{"formula": "Na4Mg2Zn2Sb3As", "sg": "Fmm2", "xc": "HSE06 hybrid DFT", "formation energy per atom [eV atom⁻¹]": -0.43}